| Crystal | Symmetry | Case | Theory | Remark | Result |
|---|---|---|---|---|---|
| α-cristobalite SiO$_2$(101) with 4.9 × 10¹⁴ F atoms per cm² | - | top Si atom (originally bonded to 3 O and 1 F) carrying 1 OH (the surface has 1 F fewer), periodic surface cell, 1.63 nm² in area | r²SCAN+rVV10 | - | Si Bader charge 3.36 e; total ligand charge by Bader partitioning -0.81 e; outward displacement of the Si atom 0.04 Å; shortest Si–surface bond length 1.61 Å; CN of Si to the surface (remaining bonds, excluding ligands) 3 |
| rhombohedral FOY | - | Si$_{\mathrm{O}}$ | r²SCAN | this charge state isn't settled | Bader charge of the Si atom in charge state -4 -1.90 e |
| GaInO$_4$Zn | No. 160 | Si$_{\mathrm{i}}$ | r²SCAN | the guest may have taken a host atom's site; this charge state isn't settled | Bader charge of the Si atom in charge state +4 3.30 e; Bader charge of the Si atom in charge state +3 3.30 e |
| Si-for-Ru substitution in a metal-insulator-metal structure (Ru(0001) electrodes, amorphous SiO$_2$, 1.1 excess O per nm²) | - | interface 1, electrode-side interfacial plane, coordination 1 O + 9 Ru, 10.5×10^13 cm^-2 | LAK | one site in one model | Bader charge on Si 0.17 e |
| cubic O$_3$Sc$_2$ | - | Si$_{\mathrm{Sc}}$, Wyckoff position 24d, coordinated by 6 O at an average distance of 2.12 Å | r²SCAN | - | Bader charge of the Si atom in charge state +1 3.29 e; Bader charge of the Si atom in charge state -1 2.02 e |